DFT results

According to DFT-PBEsol, the point defect As_Ge in cubic Co7Ti4Ge6 (Im-3m) (substitution level 1/12) has a density of states N(E) averaged over approximately E_F ± 0.4 eV of 0.805 states/eV per atom. At the SCAN+rVV10 level, the (101) surface of BeAg2I4 (I-42m) (11.2 Å film) shows a theoretical minimum vertical band gap of 3.089 eV. At the DFT-PBEsol level, YbHCl (P4/nmm) shows a shear modulus (VRH average) of 34.87 GPa, a VRH Young's modulus of 85.79 GPa, an elastic stiffness coefficient c11 of 108.1 GPa, an elastic stiffness coefficient c12 of 31.59 GPa, an elastic stiffness coefficient c13 of 38.17 GPa and an elastic stiffness coefficient c33 of 60.47 GPa. At the r2SCAN+rVV10 level, tetragonal RhFeBaAs2(100) (I-4m2) (4.0-Å-thick slab) (remark: doubtful) shows a density of states N(E) averaged over approximately E_F ± 0.2 eV of 0.588 states/eV per atom and a spin polarization near E_F of -36.12 %. According to DFT-r2SCAN, a (001)-oriented surface of orthorhombic lutetium(III) telluride (Lu2Te3) (Fddd) (12.6-Å-thick slab) has an ionization potential (IP) of 5.25 eV. At the optB86b-vdW level, orthorhombic zinc metasilicate (ZnSiO3) (Ibam) (remark: doubtful: a label or description may not fit the structure that was computed) shows a theoretical maximum bandgap in the neighbourhood of the Fermi energy of 3.479 eV and a theoretical energy gap between occupied and unoccupied states of 3.479 eV. At the HISS level, tetragonal CuFe4Hf5 (P4/mmm) shows a density of states N(E) averaged over approximately E_F ± 0.2 eV of 0.251 states/eV per atom. According to DFT-PBEsol, orthorhombic YBaNO(100) (Pca2_1) (3.6-Å-thick slab) has an E_vac − E_CBM of 1.55 eV. According to DFT-PBEsol, monoclinic ZnMgSr4Sb3As (Cm) has an average volume per atom of 31.0 A^3/atom. According to DFT-PBEsol, the (10-11) surface of In2Sn7 (P-31m) (8.5 Å film) has an E_vac − E_F of 3.98 eV. At the DFT-PBEsol level, the point defect Mn_Zr in tetragonal AlZr2Sc (P4/mmm) (substitution level 1/16) shows a substitution energy of 1.11 eV. According to PET-OMat-S (machine-learned potential), tetragonal CoRhRu (I4mm) (remark: without LO-TO splitting) has a highest optical phonon frequency at Γ of 252 1/cm. At the MVS level, the point defect Fe_Ni in monoclinic NiMg4O5 (C2/m) (substitution level 1/5) shows a total magnetization of the cell of 12 μ_B and a maximum spin magnetic moment on a single atom of 3.631 μ_B. According to DFT-HSE06, the (100) surface of Y3Cu2 (Cmmm) (6.6 Å film) has an E_vac − E_F of 3.02 eV. According to SCAN+rVV10, rhombohedral GaPd2La(11-20) (R-3m) (13.1-Å-thick slab) has an E_vac − E_F of 3.81 eV. According to MACE-MPA-0 (machine-learned potential), In substituting for Sn in AuSnSb2 (I-42d) (1 in 8) has a substitution energy of -0.04 eV. According to DFT-r2SCAN, the point defect Cl_O (3-fold site) in rhombohedral NiNaAsO4 (R-3) (substitution level 1/24) has a total magnetization of the cell of 11 μ_B and a maximum spin magnetic moment on a single atom of 1.692 μ_B. According to DFT-r2SCAN, the (010) surface of Pd5NiGeSi2 (Amm2) (11.3 Å film) has an E_vac − E_F of 4.68 eV. At the DFT-PBEsol level, the (10-10) surface of CaMgIn (P-62m) (20.7 Å film) shows a surface energy of 0.91 J m-2. At the DFT-r2SCAN level, a (110)-oriented film of InTa3 (ca. 7 Å thick, outermost indium exchanged for magnesium) shows an E_vac − E_F of 4.72 eV. According to DFT-PBEsol, monoclinic VRb2F2Cl4(110) (C2/m) (16.8-Å-thick slab) has a maximum spin magnetic moment on a single atom of 0.763 μ_B. According to optB88-vdW, Cl substituting for Se (site 2 of 2) in NaCrSe2 (R3m) (1 in 14) (remark: doubtful: it includes the strain energy of another functional's geometry) has a substitution energy of -0.54 eV. According to DFT-HSE06, tetragonal AlNi7 (I4/mmm) has a net magnetic moment μ of 0.62 μ_B/atom. At the DFT-PBEsol level, the point defect Bi_Si (next to 6 Pt and 3 Zr) in monoclinic Pt4Zr3Si4 (C2/m) (substitution level 1/12) (remark: doubtful: it relaxed to a cell whose proportions differ from the given one's by over 8%) shows a density of states N(E) averaged over approximately E_F ± 0.4 eV of 0.390 states/eV per atom. According to DFT-r2SCAN, tetragonal MgPb4Se5 (I4) has a ΔE_f of -0.81 eV atom⁻¹. According to N12-SX, tetragonal SnMg2SiP4 (I-4) has a theoretical VBM–CBM gap of 2.51 eV. At the DFT-r2SCAN level, the neutral point defect Ge_Sn in rhombohedral SnGe6 (R-3m) (42-site supercell, μ_Ge at the Ge-rich limit) shows a defect formation enthalpy ΔH_f of 0.01 eV. According to DFT-r2SCAN, the neutral point defect As_In (site 2 of 3) in trigonal Al3In3P2As4 (P3m1) (relative to the pure elements, supercell of 48 atoms) has a defect formation enthalpy ΔH_f of 1.97 eV. According to DFT-PBEsol, the neutral point defect V_O (site 1 of 3) in monoclinic RhPO5 (C2/c) (relative to the pure elements, supercell of 28 atoms) (remark: doubtful) has a defect formation enthalpy ΔH_f of 1.16 eV. According to DFT-HSE06, rhombohedral In2Ti2N (R-3m) (remark: doubtful: it includes the strain energy of another functional's geometry) has a ΔE_f of -0.88 eV atom⁻¹. According to DFT-HSE06, a (110)-oriented surface of monoclinic barium pyrovanadate (Ba2V2O7) (C2/m) (18.5-Å-thick slab) (remark: doubtful: the cells may differ in a second way, such as a distortion that only some of them made, so their differences needn't come from the stated change) has a surface energy of 0.41 J m-2. According to optB88-vdW, the point defect Mg_Pt in L12 AgPt3 (Pm-3m) (substitution level 1/24) (remark: doubtful: it includes the strain energy of another functional's geometry) has a substitution energy of -1.59 eV.